{"formula": "orthorhombic BaCaP", "sg": "Pnma", "xc": "LDA", "total magnetic moment per atom [μB/atom]": 0.00}
{"formula": "Ca2MgAl2", "sg": "Immm", "xc": "r²SCAN", "total magnetic moment per atom [μB/atom]": 0.00}
{"formula": "cubic Hf₃NbC₄", "sg": "Pm-3m", "xc": "r²SCAN", "total magnetic moment per atom [μB/atom]": 0.00}
{"formula": "cubic NiTi₂S₄", "sg": "Fd-3m", "xc": "r²SCAN", "total magnetic moment per atom [μB/atom]": 0.00}
{"formula": "cubic Rh₃Pb₄Sn₃", "sg": "Im-3m", "xc": "r²SCAN", "total magnetic moment per atom [μB/atom]": 0.00}
{"formula": "orthorhombic La₂AcTaO₇", "sg": "Cmcm", "xc": "r²SCAN", "total magnetic moment per atom [μB/atom]": 0.00}
{"formula": "monoclinic Te₂Cl (ditellurium chloride)", "sg": "C2/m", "xc": "r²SCAN+D4", "total magnetic moment per atom [μB/atom]": 0.00}
{"formula": "orthorhombic CsLuMgS₃", "sg": "Cmcm", "xc": "HSE06+D3", "total magnetic moment per atom [μB/atom]": 0.00}
{"formula": "tetragonal Ti₂V₃Ga₃", "sg": "I4/m", "xc": "r²SCAN", "total magnetic moment per atom [μB/atom]": 0.00}
{"formula": "orthorhombic BaHg₂O₂", "sg": "Cmcm", "xc": "r²SCAN+rVV10", "total magnetic moment per atom [μB/atom]": 0.00}
{"formula": "tetragonal Ca₄Tl₃H₂", "sg": "I4/mmm", "xc": "r²SCAN+rVV10", "total magnetic moment per atom [μB/atom]": 0.00}
{"formula": "orthorhombic SrCa₂CdO₄", "sg": "Cmmm", "xc": "r²SCAN", "total magnetic moment per atom [μB/atom]": 0.00}